crystal  symmetry  system  functional  remark  result
Ga2AlP2Sb  Imm2  (100) surface, 8.0 Å film  DFT-r2SCAN  -  EA 4.03 eV
Sc3CuAg2Se6  #162  -  DFT-r2SCAN  -  bulk modulus B 72 GPa
RbGaBr6  #1  substitutional S impurity at the Br site (SBr) (site 3 of 6), 1 out of 18  GAM  doubtful: it includes the strain energy of another functional's geometry  substitution energy 2.33 eV
YPd  #11  -  DFT-r2SCAN  -  calculated band gap E_g 0.00 eV
Ta5Nb3C2N2  #156  substitutional vanadium impurity at the Nb site (site 1 of 3), 1 out of 12  DFT-PBEsol  -  substitution energy 0.34 eV
(010)-oriented CaHOAt surface  #12  6.2 Å slab  TM  doubtful: it includes the strain energy of another functional's geometry  surface energy γ 0.43 J m⁻²
KSb4F13  #82  neutral vacant F site (VF) (site 3 of 4), 36 atoms per supercell  DFT-r2SCAN  -  calculated maximum gap around the Fermi energy 2.353 eV; calculated HOMO-LUMO gap 1.581 eV
Ba2Au3Si  Pmm2  neutral O interstitial, 24-atom cell  TM  -  density of electronic states g(E) within roughly 0.4 eV on either side of the Fermi level 0.435 states/eV per atom
(0001)-oriented BaPb3 surface  #166  22.9 Å slab  r²SCAN+rVV10  -  density of electronic states g(E) within roughly 0.2 eV on either side of the Fermi level 0.447 states/eV per atom
K2HgTe2  C2/m  (010) surface, 3.5 Å film  r²SCAN+D3(BJ)-ATM  -  calculated band gap E_g 2.17 eV
(100)-oriented CaTl2Br4 surface  #12  12.2 Å slab  DFT-HSE06  -  surface energy γ 0.06 J m⁻²
full-Heusler ScPd2Pb  -  neutral Sc on the Pd site (ScPd), pure-element reservoirs, 32-atom supercell  DFT-PBEsol  -  formation energy E_f 0.82 eV
Ge3SiC  #12  -  AM05  -  density of electronic states g(E) within roughly 0.4 eV on either side of the Fermi level 0.091 states/eV per atom
FrCdP  #129  -  DFT-HSE06  -  ΔH_f -0.35 eV atom⁻¹
Ga2Al2N3As  #1  substitutional Si impurity at the As site (SiAs) (next to 1 Al and 3 Ga), 1 out of 4  DFT-PBEsol  -  substitution energy 0.63 eV
CaInB2O6  #148  substitutional C impurity at the B site (CB), 1 out of 8  DFT-r2SCAN  -  density of electronic states g(E) within roughly 0.4 eV on either side of the Fermi level 0.389 states/eV per atom
stannite-type CuMn2InSe4  I-42m  -  DFT-PBEsol  -  highest spin moment of any atom 4.000 μB
In7GaP5As3  #156  neutral vacant P site (VP) (site 3 of 5), pure-element reservoirs, 48-atom supercell  DFT-PBEsol  doubtful  formation energy E_f 2.33 eV
kesterite Cu2ZnSnS4  -  substitutional Bi impurity at the Sn site (BiSn), 1 out of 5  DFT-r2SCAN  -  net spin magnetisation per cell 0.924 μB; highest spin moment of any atom 0.085 μB
Ti2NbWCu2  P4mm  -  DFT-PBEsol  -  calculated band gap E_g 0.00 eV
SrAl2S4  #66  substitutional Sn impurity at the Al site (SnAl), 1 out of 12  r²SCAN+D3(BJ)  -  substitution energy 3.38 eV
Y4PdCu2Zn  -  (11-20) film, about 7 Å thick ({110} on the underlying cubic axes), with Li for the outermost Cu  DFT-PBEsol  doubtful  density of electronic states g(E) within roughly 0.2 eV on either side of the Fermi level 0.947 states/eV per atom
Hf2ZrNbS8  Pm  neutral S interstitial, 24-atom cell  HSE06+D3(BJ)  -  density of electronic states g(E) within roughly 0.4 eV on either side of the Fermi level 0.043 states/eV per atom
MnSb2  #205  -  SevenNet-0 (machine-learned potential)  -  bulk modulus B 55 GPa